Computed values

AlSiCN (P3m1, #156), -2.4% uniaxial strain along [11-20] by LDA => ΔE vs. the undeformed cell 7.907 meV/atom, tension-positive uniaxial stress -10.47 GPa